Crystal  Space group  System  Method  Remark  Result
MgCdPd3Si  R3m  -1.6% uniaxial strain along [1-100]  GGA-PBEsol  without LO-TO splitting  highest optical phonon frequency at Γ 372 cm^-1
tetragonal Ba3Mn2S6  No. 139  -  r²SCAN  -  lattice parameter along the a axis 4.702 Å; c 25.45 Å; calculated density 4.215 g/cm3; average distance from each atom to its closest neighbor 2.588 Å
BeHg2STe2  P63mc  -  GGA-PBEsol  -  formation enthalpy -0.21 eV/atom
tetragonal ScAl2Si  No. 119  -  MACE-MPA-0 (machine-learned potential)  -  lowest zone-center optical phonon frequency (negative if imaginary) 48.81 cm^-1